With PET-OMat-S (machine-learned potential), we obtain for Pd3In [Pmmn] a K_0 of 140 GPa.